Calculated properties

* La2CoSn (space group R3m, rhombohedral), (11-20)-plane biaxial strain: +1.6%: vdW-DF3-opt1 DOS near EF (about ±0.2 eV) 0.941 states/eV per atom, avg. Fermi velocity vF 2.342 10⁵ m/s, strain energy 2.037 meV/atom, average in-plane stress (tensile positive) 0.811 GPa